DFT results

crystal & symmetry & system & functional & remark & result \\
\hline
Rh & #225 & Nb randomly substituted for Rh, N$_{defects}$/N$_{sites}$ = 12.0/100 & GGA-PBEsol & - & density of states at the Fermi level 1.1 states/(eV atom) \\
hydroxylated monoclinic ZrO2(-111), with 4.5 bridging OH per nm² & - & C atom (bonded to 3 H and C; one of 4 alike) of intact adsorbed Si(OEt)4, coverage 0.75 per nm² & r²SCAN ΔSCF on r²SCAN+rVV10 geometries & its lab check passed, but had no case like this; a bond of the surface opens & C 1s binding energy (referenced to the vacuum level of the adsorbate-free surface, calibrated to one measured line) 289.97 eV \\